Simulation summary

Task: estimate the r²SCAN on r²SCAN+rVV10 geometries result for a surface Ti atom (bonded to H and 5 N; 0.1 Å below the adsorbate-free surface's top heavy atom) beside intact adsorbed AlHMe2 on clean TiN(100) slab (coverage 0.86 per nm²).
Answer: ground-state q_Bader(Ti) 1.80 e and Bader charge on Ti in the core-hole state, including the charge of the hole 1.43 e

Task: estimate the r²SCAN on r²SCAN+rVV10 geometries result for a surface Ti atom (bonded to 5 O, and to F of the adsorbate; 0.9 Å below the adsorbate-free surface's top heavy atom; one of 2 alike) beside reacted hexafluorobutadiene (rearranged) on clean anatase TiO2(101) surface (coverage 0.86 per nm²) (remark: other products may be lower).
Answer: ground-state q_Bader(Ti) 2.27 e and Bader charge on Ti in the core-hole state, including the charge of the hole 2.07 e

Task: estimate the r²SCAN result for AlCTi2 (space group No. 194) (MAX-phase structure).
Answer: Ti Bader charge in its TiC_3 coordination unit 1.42 e, Bader charge of Al on the site beside 6 Ti and 6 Al -0.80 e and C Bader charge in its CTi_6 coordination unit -2.04 e

Task: estimate the r²SCAN result for a Ti atom (bonded to 1 O at 2.01 Å and 6 N at 2.17 to 2.24 Å; bonded to the added O; 2.5 Å into the electrode from the electrode's outer plane that the polarization points away from) at interstitial O (2.6 Å into the electrode from the electrode's outer plane that the polarization points towards) in a stack of o-phase Hf0.5Zr0.5O2 MIM stack with TiN(111) as both electrodes (remark: one small model of the interface; a lower structure may be missing; the stack's own moments are left out).
Answer: q_Bader(Ti) in the ground state 1.88 e

Q: What does r²SCAN on r²SCAN+rVV10 geometries give for a Ti atom (in C6H18N3Ti; bonded to 3 N, and to 2 O of the surface) of the adsorbed product of the step O-H* + Ti(NMe2)4 → O-Ti(NMe2)3* + HNMe2 on hydroxylated h-La2O3(0001) with 10.0 OH nm⁻² (coverage 0.83 per nm²) (remark: one of several forms of this termination; the surface is metastable, as it has a lower form; the product may have lower forms; a little less sure, as it converged slowly)?
A: The Bader charge on Ti in the core-hole state, including the charge of the hole is 1.89 e and the Bader electron gain ΔN of the adsorbate in response to core ionization (overestimates the transferred charge) is 0.43.

Q: What does r²SCAN on r²SCAN+rVV10 geometries give for a Ti atom (bonded to 4 Cl, and to O of the surface) of intact adsorbed TiCl4 on bare, unpassivated (001) surface of the monoclinic polymorph of HfO2 (coverage 0.95 per nm²) (remark: the surface is metastable, as it has a lower form; at best metastable, as a reacted form is lower; less sure, as electrons probably drifted into a level that the hole pulls down)?
A: The Bader charge on Ti in the core-hole state, including the charge of the hole is 1.79 e and the Bader electron gain ΔN of the adsorbate in response to core ionization (overestimates the transferred charge) is 0.55.

Q: What does r²SCAN on r²SCAN+rVV10 geometries give for a surface Ti atom (bonded to 8 Si, and to Cl of the adsorbate; level with the adsorbate-free surface's top heavy atom; one of 3 alike) beside reacted WCl5 (split into Cl4W (on Si and Ti) and Cl (on Ti)) on bare C54-TiSi2(001) (coverage 0.64 per nm²) (remark: the thin slab distorts; the surface is metastable, as it has a lower form; other products may be lower)?
A: The ground-state q_Bader(Ti) is 1.28 e, the Bader charge on Ti in the core-hole state, including the charge of the hole is 0.89 e, the spin magnetic moment localised on the titanium site in the ground state (GS) is -0.01 μB, the Ti atomic spin moment (core-hole state) is 0.19 μB and the initial-state ΔBE(Ti 2p3/2) range across like atoms (max − min) is 0.28 eV.

Task: estimate the r²SCAN on r²SCAN+rVV10 geometries result for a Ti atom (in C6H18N3Ti; bonded to 3 N, and to 2 O of the surface) of the adsorbed product of the step Ti(NMe2)4 → Ti(NMe2)3* + NMe2* on W(110), with half a layer of O in threefold hollows (2×1) (coverage 0.88 per nm²) (remark: the product may have lower forms).
Answer: ground-state q_Bader(Ti) 2.04 e, Bader charge on Ti in the core-hole state, including the charge of the hole 1.68 e and Bader electron gain ΔN of the adsorbate in response to core ionization (overestimates the transferred charge) 1.05

Q: What does r²SCAN give for an excess Ti atom in non-crystalline W50Si20N30 (relaxed from the largest voids, mean over sites) (remark: a learned potential made the glass)?
A: The net Bader charge on Ti in the relaxed resting position is 1.49 e, the Bader volume of Ti at its equilibrium site is 8.7 Å3, the μ(Ti) at the equilibrium site is 0 μB and the nearest-neighbour distance from Ti at its equilibrium position is 2.02 Å.

Q: What does r²SCAN give for (111) cleavage through a layer of substitutional Ti on Co sites in CoSi2 (space group No. 225) (fluorite-type structure, 2.05 Ti per nm² or 1 per 4 primitive cells of the plane, neutral cell, cut between atomic planes 1.53 Å apart, with Si outermost on both sides, with Ti in the crystal before cleaving)?
A: The Bader charge on Ti is 1.16 e, the closest Ti-Si contact is 2.498 Å and the sheet-normal dilatation is 0.12 Å.

Q: What does r²SCAN give for migration of the Ti interstitial in MoP (space group No. 187)?
A: The Q_Bader(Ti), lowest-energy state is 1.13 e, the Ti magnetic moment in the lowest-energy configuration is 0 μB, the ground-state relaxation volume is 17.1 Å3, the shortest Ti–P interatomic distance in the most stable configuration is 2.32 Å and the shortest Ti–Mo interatomic distance in the most stable configuration is 2.44 Å.

Task: estimate the r²SCAN on r²SCAN+rVV10 geometries result for a Ti atom (bonded to 4 O, and to O of the surface) of intact adsorbed Ti(OMe)4 on hydroxylated α-Al2O3(0001) termination with 15.3 μ-OH/nm² (coverage 0.73 per nm²).
Answer: ground-state q_Bader(Ti) 2.27 e